DFT results

## Ni5AuZn6 in Pmmm, orthorhombic, [100] axis strained uniaxially by -0.5%
r²SCAN results
density of states within about 0.4 eV of the Fermi level: 0.318 states/eV per atom

## TaNb4VN6 in P4/mmm, at 2.5 GPa
WC results
density of states within about 0.4 eV of the Fermi level: 0.506 states/eV per atom
spin polarisation near the Fermi level: 7.96 %
largest spin moment on one atom: 1.005 μB

## Nb2O2F3 in C2/c, monoclinic
PBE results
remark: doubtful
density of states within about 0.4 eV of the Fermi level: 0.395 states/eV per atom

## Ge3Bi2Te6 in R3m
LDA results
density of states within about 0.4 eV of the Fermi level: 0.258 states/eV per atom

## Pd3Au2CuSn6 in P-3m1
revPBE results
density of states within about 0.4 eV of the Fermi level: 0.411 states/eV per atom

## Sr3LaTaAl3O12 in Amm2, orthorhombic, uniaxial [100] strain of +1.6%, laterally clamped
PBEsol results
density of states within about 0.4 eV of the Fermi level: 0.253 states/eV per atom
energy relative to the unstrained cell: 2.588 meV/atom
uniaxial stress, positive in tension: 4.772 GPa

## LiMgC12 in P6/mmm, hexagonal
PBEsol results
density of states within about 0.4 eV of the Fermi level: 0.163 states/eV per atom

## HfSi3C3Sn in P3m1, trigonal
rev-vdW-DF2 results
remark: doubtful
density of states within about 0.4 eV of the Fermi level: 0.285 states/eV per atom

## CdZnPBr in Cm, monoclinic, lattice parameters set to FeZnPBr values
LDA results
density of states within about 0.4 eV of the Fermi level: 0.162 states/eV per atom

## V2TaNbSe8 in C2/m, monoclinic
PBEsol results
density of states within about 0.4 eV of the Fermi level: 0.757 states/eV per atom

## SnSTe in P3m1
PBE+D3(BJ) results
density of states within about 0.4 eV of the Fermi level: 0.404 states/eV per atom

## MoVSn2S8 in C2/m, monoclinic
r²SCAN results
density of states within about 0.4 eV of the Fermi level: 0.482 states/eV per atom

## Ti4V3MoN4 in Pmm2, orthorhombic
PBEsol results
density of states within about 0.4 eV of the Fermi level: 0.679 states/eV per atom

## AgPd6AuSn4 in P-3m1, trigonal
LDA results
remark: doubtful
density of states within about 0.4 eV of the Fermi level: 0.382 states/eV per atom

## TiMo2C3 in P-6m2, hexagonal, +4.5% (0001) biaxial strain
LDA (VWN) results
density of states within about 0.4 eV of the Fermi level: 0.472 states/eV per atom

## PdRh2O4 in Fd-3m
LDA results
remark: doubtful
density of states within about 0.4 eV of the Fermi level: 0.835 states/eV per atom

## ReMoWS9 in P3m1, trigonal
PBE results
remark: doubtful
density of states within about 0.4 eV of the Fermi level: 0.542 states/eV per atom

## Ta2VC3 in C2/c, monoclinic, [100], [010] shear strain component = +3.38%
r²SCAN results
density of states within about 0.4 eV of the Fermi level: 0.415 states/eV per atom
energy relative to the unstrained cell: 7.889 meV/atom
shear stress: 6.779 GPa

## Cu2NiO3 in P42/mmc, tetragonal, [110] axis strained uniaxially by +1.2%
PBE results
density of states within about 0.4 eV of the Fermi level: 0.635 states/eV per atom
energy relative to the unstrained cell: 0.178 meV/atom
uniaxial stress, positive in tension: 0.595 GPa

## HfZrMo4N6 in P312, trigonal
r2SCAN+SOC results
density of states within about 0.4 eV of the Fermi level: 0.299 states/eV per atom

## Ir3CuAl12 in Pmm2, orthorhombic, pressure: 5 GPa
r2SCAN+rVV10 results
density of states within about 0.4 eV of the Fermi level: 0.218 states/eV per atom

## ordered Zr0.5Hf0.5Ge in Pmmn, orthorhombic, lattice parameters set to ZrTiGe2 values
PBE results
density of states within about 0.4 eV of the Fermi level: 0.397 states/eV per atom

## Ba2Cu3O4Cl2 in I4/mmm, tetragonal
PBEsol results
density of states within about 0.4 eV of the Fermi level: 0.284 states/eV per atom

## WZrS2Te2 in Pm, +1.6% uniaxial strain along [010]
optB88-vdW results
density of states within about 0.4 eV of the Fermi level: 0.326 states/eV per atom

## Hf3Mo3C2N4 in P-3m1, trigonal, pressure: 10 GPa
PBE results
density of states within about 0.4 eV of the Fermi level: 0.429 states/eV per atom

## HfZrTi2S8 in Pmm2, orthorhombic
PBEsol results
remark: doubtful: the average over energy may be far from the value at the Fermi level itself, and can even change the other way
density of states within about 0.4 eV of the Fermi level: 0.186 states/eV per atom

## BaScIr6Si4 in P6/mmm, hexagonal
r²SCAN results
remark: doubtful
density of states within about 0.4 eV of the Fermi level: 0.314 states/eV per atom

## CoNiSi4 in R-3m, rhombohedral, (0001) biaxial strain, ε_∥ = -2.4%, ε_⊥ = 0
PBEsol results
density of states within about 0.4 eV of the Fermi level: 0.177 states/eV per atom
energy relative to the unstrained cell: 21.89 meV/atom
mean in-plane stress, positive in tension: -12.00 GPa

## Ru in Fm-3m, cubic
PBEsol results
density of states within about 0.4 eV of the Fermi level: 1.060 states/eV per atom

## NbWMo2Se8 in P-6m2
r²SCAN results
density of states within about 0.4 eV of the Fermi level: 0.212 states/eV per atom

## LiInTe2 in Imma, orthorhombic
r²SCAN results
remark: doubtful
density of states within about 0.4 eV of the Fermi level: 0.286 states/eV per atom

## Ti5HfCN5 in Cm, monoclinic, uniaxial [100] strain of +1%, laterally clamped
BLYP results
density of states within about 0.4 eV of the Fermi level: 0.377 states/eV per atom